DFT results

formula; system; method; remark; result
O adatom on Ru(10-15) precovered with 8.9 O atoms per nm²; A = 1.35 nm²; r2SCAN+rVV10//rev-vdW-DF2; "the same calculation in rev-vdW-DF2 missed its lab check on clean surfaces; the layer rearranges into a higher form than its reference, and a lower one may exist; the search may have missed a lower arrangement of the layer"; "formation energy referenced to gas-phase H2O and H2 0.53 eV; adsorption energy difference from the bare surface (positive if weaker) 1.36 eV"
MoH((CH3)3CN)2Cl adsorbed on Mo(110); -; optB88-vdW//rev-vdW-DF2; "the same calculation in rev-vdW-DF2 missed its lab check; a ligand is bound by another atom than usual"; formation energy relative to Mo(s), CH4(g), NH3(g), HCl(g) and H2(g) 0.51 eV
an O vacancy in amorphous InGaZnO4 of low density (5.24 g/cm³); mean over sites, Fermi level at the conduction band minimum, against ½O2; HISS; "a learned potential made the glass; not checked against measurements"; "defect formation energy E^f[X^q] for q = +2 4.88 eV; defect formation energy E^f[X^q] for q = 0 3.85 eV"
CF3C(O)2CHC(CF3)O adsorbate on Rh(111); -; r2SCAN+rVV10//rev-vdW-DF2; "the same calculation in rev-vdW-DF2 missed its lab check; the slab's lower magnetic state isn't used"; formation energy referenced to gas-phase H2O, CH4, HF and H2 9.55 eV